When Al,P co-doped antipolar orthorhombic Pbca Hf<sub>0.5</sub>Zr<sub>0.5</sub>O<sub>2</sub> with 6.25% Al and 6.25% P on the cation sites (fully relaxed, single Hf<sub>14</sub>Zr<sub>14</sub>Al<sub>2</sub>P<sub>2</sub>O<sub>64</sub> SQS) is calculated with r2SCAN+rVV10, the effective coordination number of aluminum is 4.9, the mean bond length at Al sites is 1.920 angstrom, the effective coordination number of hafnium is 6.6, the mean bond length at Hf sites is 2.126 angstrom, the effective coordination number of zirconium is 6.5 and the mean bond length at Zr sites is 2.137 angstrom. We ran HSE on the boron-boron pair (BC–BSi) in 3C-SiC (3C polytype, charge +1, spin 1/2, about Cs symmetry, nucleus: Si with 3 C at 1.87 to 1.90 Å and 1 B at 1.93 Å, 1.93 Å from the atom with the most spin) (remark: probably depends on the cell's size) and found that its integrated spin magnetization in the atom's Voronoi volume is 0.001 electrons, its PAW-sphere s spin population of the atom is -0.002 electrons, its spin-up minus spin-down p occupation in the atom's PAW sphere is -0.005 electrons and its d-orbital spin population in the atom's PAW sphere is 0.006 electrons. We ran r2SCAN+rVV10 on a loss peak (mostly the antisymmetric Si-O stretch of O bonded to two Si) in the infrared difference spectrum (after less before, reacting groups only, field normal to the surface, 20 cm-1 line width) of the step O-SiMe3* + ZrCl4 → O-ZrCl3* + SiMe3Cl (earlier: SiMe3(NMe2) binds at O-H and loses NMe2 as HNMe2) on low-cristobalite SiO<sub>2</sub>(101) (single-silanol coverage: 4.9 nm⁻²) (simulation cell of 1.6 nm²) (remark: such values missed their lab check in r2SCAN+rVV10; the product may have lower forms) and found that its harmonic frequency is 1085 cm-1. We ran PBEsol ΔSCF on r2SCAN geometries on the carbon-hydrogen pair (C<sub>P</sub>–H<sub>i</sub>) in InP (charge 0, atom: In with 1 C at 2.22 Å and 3 P at 2.58 to 2.60 Å, 2.2 Å from the defect) (remark: such values missed their lab check, which had only other elements; one k-point can split like atoms by about 0.3 eV) and found that its In 3d core-level shift (CLS) referenced to the ideal bulk crystal is -0.21 eV. When the vapor-phase protonolysis of Al(CH<sub>3</sub>CH(CH<sub>3</sub>)O)(CH<sub>3</sub>)<sub>2</sub> with CH<sub>3</sub>SH, yielding Al(CH<sub>3</sub>S)(CH<sub>3</sub>)<sub>2</sub> + CH<sub>3</sub>CH(CH<sub>3</sub>)OH is calculated with ωB97X-D3(BJ), the reacting Al-O bond length in reactant 1 is 1.70 angstrom, the Mayer's bond order for the reacting aluminum-oxygen bond in the first-listed reactant is 1.14, the Hirshfeld partial charge on the Al atom of the first reactant is 0.61 e, the bond distance d(H–S) (reactant 2, reacting bond) is 1.34 angstrom and the MBO(H–S) for the reacting bond in the second reactant is 0.98. When non-polar orthorhombic (Pbcn) HfO2 with Sr on 3.12% of the cation sites and W on 3.12% of the cation sites (stress-free, one quasi-random Hf30SrWO64 cell) is calculated with GGA-PBEsol (remark: not checked against measurements), the energy above the polar orthorhombic phase (Pca2_1) is 44.2 meV per formula unit. We ran r²SCAN on an O atom (bonded to 1 In and 2 Ga; 2.93 Å from the defect) at an O vacancy holding one H (charge -1; as H on metal; the missing O was bonded to 1 In and 2 Ga; nearest metals Ga at 1.6 Å, Ga at 1.6 Å, In at 2.3 Å, In at 3.4 Å and Ga at 3.6 Å) in In-Ga-O in the amorphous phase (In:Ga at. ratio 1:1) (remark: such values missed their lab check; a learned potential made the glass; metals trap two of the electrons, and in HSE06 such forms are almost never as stable as charge +1) and found that its ¹⁷O QCC (C_Q) is 5.01 MHz and its EFG asymmetry parameter η is 0.58. We ran DD-PBE0 on HSE06 geometries on Sr on Hf's site next to W on Hf's site in HfZrO4 in Pc (polar orthorhombic phase, Hf and Zr in alternate (001) planes, charge +1, spin 1/2, about C1 symmetry, nucleus: W with 7 O at 1.77 to 2.30 Å, part of the defect, 3.77 Å from the atom with the most spin) (remark: transition-metal guests' couplings missed their lab check; this charge is never the stable one; the PAW potential made test molecules' isotropic parts too large; the isotropic part lacks core polarization) and found that its A<sub>iso</sub>(¹⁸³W) is -0.09 MHz. We ran DD-r2SCAN on Zn on Sn's site next to a vacancy of O in rutile SnO2 in P42/mnm (in its lowest form at each charge) (remark: not checked against measurements) and found that its defect relaxation volume in charge state +2 at E<sub>F</sub> = E<sub>VBM</sub> is 1.9 Å3, its ΔV<sub>rel</sub> (q = +2, E<sub>F</sub> = E<sub>C</sub>) is 19.1 Å3, its slope of defect formation energy vs. (001) biaxial tensile strain, charge state +2, Fermi level at VBM is 53 meV/%, its minimum ∂E<sub>form</sub>/∂ε over orientations, uniaxial tension along [100] with lateral relaxation, charge state +2, Fermi level at E<sub>v</sub> is -24 meV/% and its strain coefficient of the formation energy (tension positive) for uniaxial loading along [100] with free lateral relaxation, most positive over orientations, charge +2, Fermi level at E<sub>V</sub> is 46 meV/%. When single Re atom on freestanding 1T-SnS<sub>2</sub> monolayer with one S vacancy in the top S layer is calculated with RPBE on r2SCAN+rVV10 geometries (remark: the same calculation in r2SCAN+rVV10 missed its lab check; a lower state that displaces an atom of the sheet isn't counted), the E<sub>ads</sub> at the most favorable site, referenced to the isolated atom, positive for binding is 5.11 eV and the most favorable site energy, adatom on the perfect sheet as reference is -0.66 eV. When Pd on Hf's site in monoclinic HfO2 in P21/c (charge -3, spin 1/2, about C1 symmetry) is calculated with PBEsol on HSE06 geometries, the total net spin on hafnium atoms is 0.05 electrons, the total net spin on oxygen atoms is 0.28 electrons and the total net spin on palladium atoms is 0.67 electrons. When the Rh(111) surface step HCOOH(a) → HCOO(a) + H(a) (1.9 MeCp/nm² preadsorbed) (A = 1.57 nm²) is calculated with harmonic transition-state theory on RPBE//rev-vdW-DF2, the log10 of the reverse rate coefficient in s⁻¹ per surface site at 300 °C, for unit coverages of the reacting species is 7.2. When gas-phase ligand exchange between RuOF<sub>4</sub> and SiH(CH<sub>3</sub>)<sub>3</sub> to form RuH(O)F<sub>3</sub> and SiF(CH<sub>3</sub>)<sub>3</sub> is calculated with ωB97M-V//ωB97X-D3(BJ) (remark: not checked against measurements; a lower saddle may exist), the enthalpic barrier at 298 K from infinitely separated reactants along the singlet reaction path is 18.2 kJ mol⁻¹. We ran transition-state theory on ωB97M-V//r2SCAN+rVV10 on the reaction BCl2* + H* → BCl* + HCl(g) (elimination from an adsorbed fragment; the group's Cl leaves with the other site's H, and its B atom bonds to that site) at neighbouring atoms of two dimers in one row (Ge-BCl2 and Ge-H) on otherwise H-saturated Ge(001)(2×1) (surface supercell of 2.56 nm²) (remark: not checked against measurements; a higher saddle may lie on the way) and found that its log k (base 10, s⁻¹), 300 °C is -14.0, its log k (base 10, s⁻¹), 400 °C is -9.9 and its log k (base 10, s⁻¹), 500 °C is -6.9. When the band of the rock of NH2 bonded to Ga and Hf (one mode per cell) at the reacting site after the step N-H* + HfCl4 → N-HfCl3* + HCl on GaN(10-10) surface with each top-layer Ga capped by one NH<sub>2</sub> and each top-layer N by one H (simulation cell of 1.0 nm²) is calculated with GGA-PBEsol (remark: the product may have lower forms), the harmonic frequency is 566 cm-1. When an O atom (bonded to 1 H at 0.97 Å, 1 Ga at 1.81 Å and 1 Zn at 2.05 Å; bonded to the added H; 5.9 Å into the amorphous InGaZnO4 from the interface) at an O vacancy with added 2 H (charge +4; 5.5 Å into the amorphous InGaZnO4 from the interface) in a stack of amorphous InGaZnO<sub>4</sub> with an amorphous HfO<sub>2</sub> overlayer is calculated with r2SCAN ΔSCF on HSE06 geometries (remark: atoms' shifts narrowly missed their lab check; one small model of the interface; includes a wider rearrangement of the stack; atoms move off their sites; the passivant doesn't stay bonded at the defect), the O 1s BE shift vs. the same atom without the defect is 2.02 eV. When the second intermediate in the aqueous cleavage of the Si-O bond of SiF3-OSi(OH)3 (a cluster model of SiO2) by water (helped by acetic acid) (3 further explicit waters, etchant at 1 mol/L, associative path; at this point: adduct) is calculated with ωB97M-V/SMD//B3LYP-D4, the Wiberg bond index (WBI) for the Si-O bond to the departing group is 0.56, the central Si atomic charge (IAO) is 1.96 e and the IAO-derived partial atomic charge on the O being displaced is -1.02 e. When a surface Si atom (bonded to 3 Si, and to C of the adsorbate; 0.3 Å below the adsorbate-free surface's top heavy atom; one of 2 alike) beside intact adsorbed phenol on clean Si(100)-p(2×2) with buckled dimers (0.85 nm⁻² coverage) is calculated with HSE06 ΔSCF on r2SCAN+rVV10 geometries, the E<sub>B</sub>(Si 2p3/2) (adsorbate-free surface E<sub>vac</sub> = 0, calibrated to one experimental line) is 104.30 eV and the Si 2p3/2 BE shift from the substrate signal is 0.01 eV. We ran HSE06 on r2SCAN geometries on an O atom (bonded to 1 In and 2 Zn; 2.95 Å from the defect) at an O vacancy holding one H (charge +1; as H on metal; the missing O was bonded to 1 In and 3 Zn; nearest metals Zn at 2.0 Å, Zn at 2.1 Å, In at 2.4 Å, Zn at 2.8 Å and Zn at 3.4 Å) in In-Zn-O in the amorphous phase (In:Zn at. ratio 1:3) (remark: such values missed their lab check; a learned potential made the glass; the sign means little, as η is near 1) and found that its ¹⁷O QCC (C_Q) is -3.95 MHz. When gaseous Ru(CO)3 (name: tricarbonylruthenium) is calculated with G0W0@ωB97X-D3(BJ)//ωB97X-D3(BJ) (remark: not checked against measurements), the IE of occupied level 7, numbered from the top with degenerate levels merged is 15.9 eV, the IE of occupied level 8, numbered from the top with degenerate levels merged is 16.1 eV, the IE of occupied level 9, numbered from the top with degenerate levels merged is 16.2 eV, the IE of occupied level 10, numbered from the top with degenerate levels merged is 18.8 eV, the IE of occupied level 11, numbered from the top with degenerate levels merged is 19.1 eV and the IE of occupied level 12, numbered from the top with degenerate levels merged is 34.6 eV. We ran r2SCAN+rVV10 on an orthorhombic (Pca2_1) Hf<sub>0.5</sub>Zr<sub>0.5</sub>O<sub>2</sub>(001) ferroelectric capacitor with Cr(110) electrodes at zero bias (8 cation planes thick, ordered alloy, bcc Cr strained to fit the film, abrupt single-domain model, polarization counted from cubic fluorite, polarized from bottom to top, with one O moved from the film's outermost layer into the electrode at the top interface, one per 79 Å², neutral cell, planes counted from the interface that the polarization points away from) (remark: not checked against measurements; the electrode is strained by up to 5.4%) and found that its mean cation Bader charge q<sub>Bader</sub> in cation plane 1 is 2.44 e, its mean cation Bader charge q<sub>Bader</sub> in cation plane 2 is 2.67 e, its mean cation Bader charge q<sub>Bader</sub> in cation plane 3 is 2.67 e, its mean cation Bader charge q<sub>Bader</sub> in cation plane 4 is 2.67 e, its mean cation Bader charge q<sub>Bader</sub> in cation plane 5 is 2.67 e and its mean cation Bader charge q<sub>Bader</sub> in cation plane 6 is 2.67 e. When a HfSSe (Se-Hf-S from the bottom) on ZrS<sub>2</sub> bilayer as its top layer slides from the AbC AbC into the AbC BcA stacking (site order bottom to top, uppercase = anion, coherently strained layers) is calculated with LDA (remark: not checked against measurements; the LDA lacks long-range dispersion), the binding energy between the layers in AbC AbC stacking is 13.69 meV/Å^2. When HF-induced splitting of TaO(OH)<sub>2</sub>-OTaO(OH)<sub>2</sub> (Ta<sub>2</sub>O<sub>5</sub> model cluster) at its Ta–O bond under aqueous conditions (2 additional explicit waters, etchant concentration 1 mol/L, via initial coordination of the entering group to the metal) is calculated with PBE0-D3(BJ)/SMD//B3LYP-D4 (remark: this method missed its lab check; in ωB97M-V/SMD it lies below a neighboring minimum, so is no barrier from that side; includes the metal's uptake of water; the metal may hold too few waters; forms with a further bridge, which can be much lower, were left out), the Gibbs free energy of the first transition state (Ta-F bond formation and H transfer) relative to the separated reactants at 25 °C is -25.4 kJ mol⁻¹. When an O atom (bonded to 4 In at 2.12 to 2.26 Å) in amorphous In-Ga-Zn-O (In:Ga:Zn = 2:1:3) (no defects, quench #7) is calculated with r2SCAN with semicore states (remark: such values missed their lab check; a learned potential made the glass), the ¹⁷O QCC (C_Q) is 2.00 MHz. We ran PBEsol + SOC + Landauer transport on Ru at the Σ9 (114)[1-10] symmetric tilt grain boundary in bcc W (substituting for W, 4.69 solute atoms per nm²) (remark: the same calculation in r2SCAN missed its lab check on pure metals' clean boundaries; the functionals differ widely on the added resistance; may not be converged) and found that its ΔRA relative to the clean boundary is -0.14 fΩ m², its resistance–area product (RA) is 1.46 fΩ m², its mean reflection coefficient for electrons is 54.0 % and its ballistic Landauer conductance per unit area is 0.3708 ×10¹⁵ S/m². We ran DD-RSH-CAM on sodium at an interstitial site (Na<sub>i</sub>) in ordered AlSb<sub>0.125</sub>As<sub>0.875</sub> in No. 216 (atomically ordered alloy) and found that its Na–Al nearest-neighbour bond length for charge +1 is 2.67 angstrom. When cyclo[CH<sub>2</sub>CH<sub>2</sub>CH<sub>2</sub>CH<sub>2</sub>CHCH] adsorbed on a Mo/Si-terminated tetragonal MoSi<sub>2</sub>(110) slab is calculated with optB88-vdW//rev-vdW-DF2 (remark: the same calculation in rev-vdW-DF2 missed its lab check on binding energies), the ΔG<sub>ads</sub> (harmonic approximation, 200 °C, 10 Pa) is 0.06 eV, the ΔG<sub>ads</sub> (harmonic approximation, 300 °C, 10 Pa) is 0.35 eV and the ΔG<sub>ads</sub> (harmonic approximation, 400 °C, 10 Pa) is 0.63 eV. We ran GGA-PBEsol on adsorbed atomic O on the (111) surface of Al in No. 225 ((332) vicinal, no reconstruction, step B (close-packed, triangular microfacet), 13.1 Å terraces, 1 O/8.5 Å of step) (remark: the same calculation in r2SCAN+rVV10 missed its lab check; the binding is too near zero to tell its sign) and found that its energy gain on moving from the preferred terrace site to the preferred step site (positive if more stable at the step) is -0.02 eV, its change in step energy per unit length on moving O from the terrace to the step is 3 meV/Å, its log10 enrichment factor of the preferred step site over the preferred terrace site from dilute-limit Boltzmann statistics at 25 °C is -0.4, its log10 enrichment factor of the preferred step site over the preferred terrace site from dilute-limit Boltzmann statistics at 200 °C is -0.3 and its log10 enrichment factor of the preferred step site over the preferred terrace site from dilute-limit Boltzmann statistics at 400 °C is -0.2. We ran GGA-PBEsol on Co at the Ir(111)/α-quartz SiO<sub>2</sub>(0001) coincidence interface with O-terminated SiO<sub>2</sub> (area per solute 0.83 nm², supercell with 13:4 surface cells, rotation angle 13.9°, in-plane strains in SiO<sub>2</sub> of -0.4% and -0.4%) (remark: the same calculation in r2SCAN missed its lab check; an idealized interface, with no sites tried inside the SiO2; the partner has distorted; the fracture surfaces are metastable; the bare oxygen-rich face may have a lower form) and found that its effect of solute on work of separation, per solute atom, Rice-Wang (positive = cohesion-enhancing, negative = embrittling), Ir-side fracture surface carrying the solute is -0.10 eV. When the band of the W-O stretch of OH bonded to Ga and W (one mode per cell) at the reacting site after the step O-WF5* + H2O → O-WF4(OH)* + HF (earlier: WF6 binds at O-H and loses F as HF) on amorphous InGaZnO4 with 6.9 OH per nm² (1.2 nm² cell) is calculated with GGA-PBEsol (remark: not checked against measurements; one small patch, and a learned potential made the glass; the product may have lower forms), the I<sub>IR</sub> per cell (E ⊥ surface) is 7.5 km/mol. We ran harmonic transition-state theory on RPBE//rev-vdW-DF2 on *H<sub>2</sub>O → *OH + *H on Ir(211) predosed with fluorine to 14.6 atoms nm⁻² (A = 1.09 nm²) (remark: the layer has a lower arrangement that the search missed; the barrier may be too high, as the path starts above the reactants' lowest state; the layer rearranges into a higher form than its reference, and a lower one may exist) and found that its log10 of the rate constant of the forward reaction in s⁻¹ at 200 °C is -18.3, its log10 of the rate constant of the forward reaction in s⁻¹ at 300 °C is -12.8, its log10 of the rate constant of the forward reaction in s⁻¹ at 400 °C is -8.9 and its base-10 logarithm of the reaction probability per incident gas molecule at 300 °C, if not blocked by the layer is -18.2. When the gas-phase dissociative ionization e⁻ + SnF4(OH2) → SnF3(OH2) + F⁺ + 2 e⁻ is calculated with CCSD(T)//ωB97X-D3(BJ) (remark: not checked against measurements), the minimum energy thermochemically required for the reaction at 0 K is 22.20 eV.